- Sr2Ir4AlGe3 (P-4m2), neutral missing Ge atom (4-fold site), 30 atoms/cell: PBEsol near-Fermi-level density of states (DOS, window half-width ≈ 0.4 eV) 0.399 states/eV per atom
- Ti4SbN2S (P-6m2), (11-20) surface, 4.8 Å film: BLYP work function φ 3.3 eV
- Ta3Mo5 (Im-3m), neutral missing Mo atom (next to 8 Mo), 32 atoms/cell: r2SCAN near-Fermi-level density of states (DOS, window half-width ≈ 0.4 eV) 0.680 states/eV per atom
- Ta3WRu2 (Imma): HSE06 calculated energy band gap 0.0 eV
- NiCu5(010) surface (Amm2), slab thickness = 6.3 Å: vdW-DF2 work function φ 4.8 eV
- MgAl2O4 (I41/amd), W atom occupying a Mg lattice site, 1/4 substitution: r2SCAN+SOC M_tot per cell 3.918 Bohr magnetons, maximum local spin moment 2.693 Bohr magnetons, maximum absolute m_orb over all atomic sites 0.292 Bohr magnetons
- Mn2Fe(001) surface (C2/m), slab thickness = 11.2 Å: PBEsol+DMFT highest long-lived on-site d-electron moment in the paramagnetic (PM) phase 1.398 Bohr magnetons, max. d-shell μ_inst 2.504 Bohr magnetons, effective mass enhancement 1.900
- CaAuAl4Ge2 (R-3m): HSE06 near-Fermi-level density of states (DOS, window half-width ≈ 0.4 eV) 0.156 states/eV per atom